DFT results

With r2SCANh, we obtain for Li2CdSiTe4 [I-42m, #121] a calculated direct band gap of 2.195 eV.

Calculations on CdZnTe2 [Pmm2] (+1% biaxial strain in the (001) plane) with AM05 yield a calculated direct band gap of 0.779 eV.